First-principles data

Task: estimate the r2SCANh result for orthorhombic BiTiTaO6 (Pna2_1).
Answer: magnetic moment 0.0 μB per atom

Q: What does r2SCAN give for monoclinic Na2BaMo2O8 (C2/c)?
A: The magnetic moment is 0.0 μB per atom.

Q: What does r2SCAN give for tetragonal BePt3S4 (P4_2/mmc)?
A: The magnetic moment is 0.0 μB per atom.

Task: estimate the r2SCAN result for Sr4La4Al6WSiO24 (P4mm).
Answer: magnetic moment 0.0 μB per atom

Task: estimate the r2SCAN+U result for rutile-type FeO2.
Answer: magnetic moment 0.0 μB per atom

Task: estimate the r2SCAN result for Co3Ni4CuSi16 (R-3m).
Answer: magnetic moment 0.0 μB per atom

Task: estimate the r2SCAN+U result for monoclinic Cu3PdO3 (C2/c).
Answer: magnetic moment 0.0 μB per atom

Task: estimate the r2SCAN result for orthorhombic Ca7ZrN6 (Ibam).
Answer: magnetic moment 0.0 μB per atom

Q: What does r2SCAN+rVV10 give for trigonal YAgSnSe3 (P3m1)?
A: The magnetic moment is 0.0 μB per atom.

Q: What does r2SCAN give for double perovskite Ba2ScTaO6 (Fm-3m)?
A: The magnetic moment is 0.0 μB per atom.

Task: estimate the r2SCAN result for orthorhombic SrIr2O4 (Pnma).
Answer: magnetic moment 0.0 μB per atom

Task: estimate the r2SCAN result for cubic LiAg2Zn (Fm-3m).
Answer: magnetic moment 0.0 μB per atom

Task: estimate the r2SCAN result for DyMg2Rh3 (P-3m1) (remark: 4f moments left out).
Answer: magnetic moment 0.0 μB per atom

Q: What does r2SCAN+rVV10 give for stannite Cu2CdSnS4 (I-42m)?
A: The magnetic moment is 0.0 μB per atom.

Task: estimate the PBE0 result for trigonal Ba3Si6O6(CN2)3N4 (P3).
Answer: magnetic moment 0.0 μB per atom

Task: estimate the HSE06 result for orthorhombic ordered MgSn0.5Ge0.5N2 (Pmn2_1).
Answer: magnetic moment 0.0 μB per atom

Q: What does r2SCAN+rVV10 give for BeTe (P42/mnm)?
A: The magnetic moment is 0.0 μB per atom.

Task: estimate the PBEsol result for SrScSi (P4/nmm).
Answer: magnetic moment 0.0 μB per atom

Task: estimate the r2SCAN result for rhombohedral B6C (R-3m).
Answer: magnetic moment 0.0 μB per atom

Task: estimate the HSE06 result for CuGaSi2As4 (I-4).
Answer: magnetic moment 0.0 μB per atom

Q: What does r2SCAN give for hexagonal LiCaSn (P-6m2)?
A: The magnetic moment is 0.0 μB per atom.

Task: estimate the r2SCAN+U+rVV10 result for monoclinic WSCl2 (C2/m).
Answer: magnetic moment 0.0 μB per atom

Q: What does r2SCAN give for B19 MoIr?
A: The magnetic moment is 0.0 μB per atom.

Task: estimate the r2SCAN result for monoclinic Sr2PbNbO6 (P2_1/c).
Answer: magnetic moment 0.0 μB per atom